Simulation summary

Calculations on a thin film exposing the (100) face of Ti2Mo3 (about 13 Å thick ({211} on the underlying cubic axes)) with DFT-PBEsol yield a lattice constant a of 2.762 Å, a lattice constant b of 4.417 Å, a mean distance to the nearest neighbour of 2.579 Å and a height between the outermost atoms of 11.07 Å.

Experimentally, YPt3 (Pm-3m) has a = 4.075 Å (ordered Cu3Au type). With DFT-PBEsol, we obtain for L12 YPt3 (Pm-3m) a lattice constant a of 4.061 Å.

Calculations on P substituting for S in a sheet of Ge4SSe3 (1 in 4) with DFT-PBEsol yield a lattice constant a of 3.873 Å, a lattice constant b of 8.008 Å, a height between the outermost atoms of 2.737 Å, a mean distance from the doped site to its 3 nearest neighbours of 2.527 Å and a change in area per atom of -1.483 %.

With DFT-r2SCAN, we obtain for hexagonal LiZn3 (P6_3/mmc) a lattice constant a of 5.435 Å and a lattice constant c of 4.312 Å.

Calculations on a thin film exposing the (111) face of CeSn3 (about 8 Å thick) with DFT-PBE yield a lattice constant a of 6.674 Å, a mean distance to the nearest neighbour of 3.277 Å and a height between the outermost atoms of 5.618 Å.

Calculations on a Mn dopant on a Ni site (Mn_Ni) (site 1 of 2) in orthorhombic CoNi3Si8 (Cmmm) (1 in 6) with DFT-PBEsol yield a lattice constant a of 7.569 Å, a lattice constant b of 10.71 Å, a lattice constant c of 3.785 Å, a mean distance from the doped site to its 8 nearest neighbours of 2.293 Å and a change in volume per atom of 0.008 %.

With DFT-r2SCAN, we obtain for B20 nickel monosilicide a lattice constant a of 4.466 Å.

With DFT-PBE, we obtain for Sr2In2GaPb (P3m1) a lattice constant a of 4.820 Å.